DFT results

Crystal & Case & Functional & Remark & Outward kinetic energy left to the GaCl once it has escaped (estimated after a recoil of 4.296 eV) [eV] & Outward kinetic energy left to the GaCl once it has escaped (estimated after a recoil of 4.828 eV) [eV] \\
\hline
initially adsorbate-free GaAs(110) slab with Cl added at an areal density of 5.9 nm⁻² & recoil ejection of GaCl from the surface, outward normal recoil direction for the entire GaCl unit, held by 2 Ga-As and 1 Ga-Cl bonds to the surface, Ga 1.95 Å below the uppermost atom, 1.35 nm² slab at 0 K & r2SCAN molecular dynamics & not checked against measurements & 0.23 & 0.84 \\